At the r2SCAN meta-GGA level, KLiS (P63/mmc) shows a bulk modulus of 30 GPa.